{"compound": "O6Rb2TaU", "space_group": "#225", "method": "r2SCAN+U", "highest NQR line (O) [MHz]": 0.426}